hexagonal Mg$_3$BN$_3$ [P6$_3$/m] by DSH → calculated electronic band gap 3.64 eV
cubic Ta$_3$Ir [Pm$\bar{3}$n] by r2SCAN → K$_0$ 260 GPa
triclinic SiO$_2$ [P1] by DSH → calculated electronic band gap 11.09 eV; vs experiment: SiO2 (amorphous, fused silica): band gap 9.0 eV (298 K)
rhombohedral LaScSbTe [R3m], keeping the LaYSbTe lattice by r2SCAN → density of states within about 0.2 eV of the Fermi energy 0.542 states/eV per atom, mean Fermi velocity ⟨v$_F$⟩ 4.704 10⁵ m/s, intraband plasma frequency ω$_p$ (isotropic average) 3.447 eV, in-plane Drude plasma frequency 3.448 eV, c-axis unscreened plasma energy 3.444 eV, orientation-averaged ρλ product 21.86 10⁻¹⁶ Ω m²
monoclinic InGaAlSb$_3$ [Cc] by MACE-MPA-0 (machine-learned potential) → highest phonon frequency at q = 0 for the cell used in the calculation 288.4 cm^-1
Ta2AlC MAX phase [P63/mmc], +1.2% biaxial strain in the (10-10) plane by r²SCAN+SOC → atomic volume 14.5 Å³/atom
Co2ZnGe2 [P-3m1] by TM → formation enthalpy -0.20 eV atom⁻¹
InGaAsSb [P4mm], +0.75% biaxial strain in the (001) plane by HSE06 → calculated electronic band gap 0.00 eV
trigonal PbMg$_3$SeTe$_3$ [P3m1] by PET-MAD-S 1.6 (machine-learned potential) → atomic volume 34.6 Å³/atom
orthorhombic Tl$_2$Au$_2$Se$_3$S [Amm2], uniaxially strained by -1.2% along [010] by MACE-MPA-0 (machine-learned potential) (remark: without LO-TO splitting) → highest optical phonon frequency at Γ 291 cm^-1
tetragonal Zr$_3$Zn$_2$In [P4/mmm] by MACE-MPA-0 (machine-learned potential) (remark: without LO-TO splitting) → highest optical phonon frequency at Γ 176 cm^-1
Ba3Ga2O6 [I4/mmm] by PBEsol → atomic volume 15.2 Å³/atom